First-principles data

α-cristobalite SiO2(101) with 4.9 Q3 silanols (single Si-OH) per nm², reaction Ru(chd)(CO)3 → Ru(chd)(CO)2* + CO (neutral ligand's displacement; chd = 1,3-cyclohexadiene), surface cell area 1.63 nm² by RPBE//r²SCAN+rVV10 (remark: not checked against measurements) -> adsorption energy prior to reaction, negative for binding 0.17 eV, E_rxn (separated products vs. separated reactants) 1.63 eV, reaction energy for the lowest-energy site found, between separated reactants and separated products 1.53 eV, reaction energy ΔE, separated reactants → adsorbed products (before desorption) 1.75 eV, E_des of the gaseous product -0.12 eV
mono-Cl-terminated Si(100)-(2×1) (one Cl bonded to each dimer atom), etch step (*Si)2(*SiCl)GeCl + HCl(g) → (*Si)(*SiCl)GeCl2 + *SiH (HCl breaking the Ge-Si back bond; Ge in place of the reacting Si atom), surface unit cell of 1.18 nm² by r²SCAN+rVV10 (remark: not checked against measurements) -> pre-reaction adsorption energy, negative for a bound state -0.18 eV, reaction energy relative to the separated reactants 0.42 eV